DFT results

r²SCAN+rVV10 predicts that ScSe3Si (R-3) has a shear modulus of 20 GPa and a Young's modulus of 51 GPa.
r²SCAN+rVV10 gives CoIr2S4 (Fd-3m) a shear modulus of 57 GPa and a Young's modulus of 146 GPa.
DFT (r2SCAN) predicts that Al12Ca4Mg13 (I-43m) has a shear modulus of 31 GPa and a Young's modulus of 78 GPa.
DFT (r2SCAN) predicts that Al12La3O48SbSc7Y9 (R3) has a shear modulus of 83 GPa and a Young's modulus of 213 GPa.
DFT (r2SCAN) predicts that LaO4Ta (P2_1/c) has a shear modulus of 54 GPa and a Young's modulus of 143 GPa.
DFT (r2SCAN) gives BaN6Ti5 (P4/nmm) a shear modulus of 83 GPa and a Young's modulus of 214 GPa.
DFT (r2SCAN) predicts that CaCu15Y2 (P6/mmm) has a shear modulus of 47 GPa and a Young's modulus of 125 GPa.
DFT (r2SCAN) gives CoGaInZn (P4_2nm) a shear modulus of 51 GPa and a Young's modulus of 130 GPa.
DFT (r2SCAN) gives B4C3HfTi4 (P-3m1) a shear modulus of 223 GPa and a Young's modulus of 517 GPa.
DFT (r2SCAN) gives GaO6SbSn (P4_2nm) a shear modulus of 107 GPa and a Young's modulus of 275 GPa.
r²SCAN+rVV10 gives P7Rb2Tl (P1) a shear modulus of 5 GPa and a Young's modulus of 14 GPa.
r²SCAN+rVV10 gives RhTe3 (P21/c) a shear modulus of 39 GPa and a Young's modulus of 97 GPa.